Calculated properties

| formula | symmetry | system | method | remark | result | experiment |
|---|---|---|---|---|---|---|
| Sr3Ta4O12F2 | #166 | (10-11) facet | DFT-r2SCAN | - | specific surface energy 1.10 J/m2 | - |
| triclinic bismuth tantalate | - | (010) facet | DFT-r2SCAN | - | VBM depth below vacuum 5.79 eV | - |
| Fe-Sn compound Fe3Sn4 | #12 | (20-1) facet | RPBE | - | energy of adsorption of COOH (GGA-RPBE) 0.03 eV; energy of adsorption of HCOO (GGA-RPBE) -0.77 eV; E_ads(COOH) − E_ads(HCOO) (RPBE) 0.793 eV | - |
| GaSn16(BF4)7F28 | #8 | (10-1) facet | r2SCAN+rVV10 | - | specific surface energy 0.18 J/m2 | - |
| Tb5Ge3C | #193 | - | DFT-r2SCAN | - | volume per atom 22.8 Å³/atom | - |
| PbSi3 (lead silicide) | #115 | - | DFT-r2SCAN | - | density 4.97 g/cm^3; decomposition energy (negative if stable) 286 meV per atom; crystal binding energy relative to isolated atoms 3.92 eV atom⁻¹; N(EF) 0.04 per eV per atom | - |
| TaSe5 (tantalum selenide) | #63 | - | r2SCAN+D4 | - | enthalpy of formation -0.44 eV atom⁻¹ | - |
| Pa-Mo compound Pa2Mo | #139 | - | DFT-r2SCAN | - | density 14.61 g/cm^3; decomposition energy (negative if stable) -4 meV per atom; crystal binding energy relative to isolated atoms 6.13 eV atom⁻¹; N(EF) 1.29 per eV per atom | - |
| cubic quadruple perovskite LaMn7O12 | - | - | DFT-r2SCAN | - | calculated band-gap energy 0.00 eV | - |
| CuMg2AlSe4 (copper magnesium aluminum selenide) | #82 | - | r2SCAN+rVV10 | - | density 4.00 g/cm^3; decomposition energy (negative if stable) 26 meV per atom; crystal binding energy relative to isolated atoms 3.87 eV atom⁻¹ | - |
| Ti-Au-Zn compound Ti6AuZn | #200 | (211) facet | DFT-r2SCAN | - | H adsorption energy (r2SCAN) -1.20 eV; O adsorption energy (r2SCAN) -3.77 eV; r²SCAN adsorption energy difference ΔE_H* − ΔE_O* 2.57 eV | - |
| β-GaSe | P63/mmc | - | a fit to the RPA's screening (on r2SCAN's bands) | - | screening wavenumber 1.21 Å⁻¹ | - |
| Ca2Ge3O8 | #12 | - | the study of doping limits (r2SCAN, against HSE06's band edges) | - | Fermi-level limit for hole doping, measured upward from the top of the valence band 1.05 eV | - |
| BiGaO3 | Pcca | (010) surface | DD-RSH-CAM, as a correction to r2SCAN+rVV10 | about 1.7 eV more on a face of like energy | ionization energy (IE) calculated with the DD-RSH-CAM hybrid functional 5.87 eV; electron affinity χ calculated with DD-RSH-CAM 2.05 eV | - |
| Tm4Zr3O12 (thulium zirconium oxide) | #2 | - | r2SCAN+rVV10 | - | volume per atom 12.7 Å³/atom | - |
| Li4Ni2Fe5O12 (lithium nickel iron oxide) | #4 | - | r2SCANh | the magnetic order is undecided | largest site-resolved magnetic moment 3.95 μ_B; μ0M 0.44 T; FM stabilisation energy against the most favourable competing order -100 meV per magnetic atom | - |
| wurtzite MgTe | P63mc | interstitial C | r2SCAN+rVV10 | - | interstitial carbon binding energy -5.20 eV; relaxation volume Ω_rel of an interstitial carbon atom 13.7 Å³; net cell magnetic moment change ΔM for one added C atom 2 μ_B | - |
| Th5Ru19P12 (thorium ruthenium phosphide) | #189 | - | DFT-r2SCAN | - | density 10.41 g/cm^3; decomposition energy (negative if stable) -56 meV per atom; crystal binding energy relative to isolated atoms 6.24 eV atom⁻¹; N(EF) 0.37 per eV per atom | - |
| Pr2Mo2C3 | P21/c | - | DFT-r2SCAN | 4f moments left out | total magnetic moment per atom 0.00 μ_B/atom | - |
| α-tungsten monoboride | #141 | (001) facet, sites: 1 | RPA, on RPBE's structures | - | RPA adsorption energy of H -0.46 eV; OH adsorption energy (RPA) -0.47 eV; E_ads(H) − E_ads(OH) (RPA) 0.01 eV | - |
| CaAs2O6 | #162 | neutral vacant O site (VO), at the O-rich extreme | DFT-r2SCAN | - | ΔEf 4.18 eV | - |
| Fe-Ni compound Fe4Ni | #69 | - | DFT-r2SCAN | - | total magnetic moment per atom 2.29 μ_B/atom | Fe0.8Ni0.2 (alloy): saturation moment per atom = 2.22 μB |
| Ca-Pd-Ga compound Ca2Pd2Ga | #15 | - | r2SCAN+rVV10 | - | Wulff shape elongation 1.05; flatness of the minimum-surface-energy crystal shape 1.043; Wulff area fraction of the main facet family 17 %; surface energy weighted by Wulff facet area fractions 1.14 J/m2; E_form (5 nm NP) -0.600 eV atom⁻¹; equilibrium crystal shape (ECS) sphericity Ψ 0.96 | - |
| HgAs2O6 | P-31m | - | r2SCAN+rVV10 | - | electron effective mass m* 0.23 mₑ | - |